Calculated properties

[r2SCAN meta-GGA] MgGa6Al5Nb3O24 (Cm, monoclinic): energy of formation = -2.70 eV per atom
[r2SCAN meta-GGA] MgIn (Fd-3m, cubic): energy of formation = -0.08 eV per atom
[HSE06+D3] wurtzite BeTe (P63mc): energy of formation = -0.44 eV per atom
[HSE06 hybrid DFT] BaWNF5 (Pna21, orthorhombic): energy of formation = -2.77 eV per atom
[r2SCAN meta-GGA] PaTa2B3O12 (C2/c): energy of formation = -3.01 eV per atom
[r2SCAN+rVV10] Cs2Pt3HfTe6 (R-3m, rhombohedral): energy of formation = -0.73 eV per atom
[r2SCAN meta-GGA] AgRhS2 (R-3m, rhombohedral): energy of formation = -0.47 eV per atom
[r2SCAN meta-GGA] ScTi4N5 (I4/m, tetragonal): energy of formation = -1.98 eV per atom
[r2SCAN meta-GGA] LaPdSi3 (I4mm, tetragonal): energy of formation = -0.73 eV per atom
[r2SCAN meta-GGA] NiGa2 (Cmcm, orthorhombic): energy of formation = -0.24 eV per atom
[r2SCAN meta-GGA] Heusler YPd2Sn: energy of formation = -0.89 eV per atom
[r2SCAN meta-GGA] tetragonal Mo2B (I4/mcm, tetragonal): energy of formation = -0.33 eV per atom [measured: formation enthalpy = -25.5 kcal/mol, or -0.369 eV/atom (298 K)]
[rev-vdW-DF2] SbTe5 (P2/m): energy of formation = -0.01 eV per atom
[r2SCAN+rVV10] SnF3 (R-3c, rhombohedral): energy of formation = -2.45 eV per atom
[r2SCAN+rVV10] Ba3MgTe2S3 (P63/mcm, hexagonal): energy of formation = -1.92 eV per atom
[r2SCAN+rVV10] TiWMoO8 (P21, monoclinic): energy of formation = -2.51 eV per atom
[r2SCAN meta-GGA] cubic Mg3P2: energy of formation = -0.82 eV per atom [measured: formation enthalpy = -0.966 eV/atom (cubic)]
[r2SCAN meta-GGA] In2GaC (P21/c, monoclinic): energy of formation = 0.05 eV per atom
[r2SCAN meta-GGA] Ta3MnFe4Sb4 (P-43m): energy of formation = -0.10 eV per atom
[r2SCAN+U] TlFeF4 (P21/m, monoclinic): energy of formation = -2.44 eV per atom
[r2SCAN meta-GGA] Mg4P6N12Te (P1, triclinic): energy of formation = -0.81 eV per atom
[r2SCAN+U] SrBiFeTiO6 (R3, rhombohedral): energy of formation = -2.46 eV per atom
[r2SCAN+U] Cs2Ni2W3O12 (C2/c): energy of formation = -1.97 eV per atom
[r2SCAN meta-GGA] Ca11Fe2N10 (Cm, monoclinic): energy of formation = -0.89 eV per atom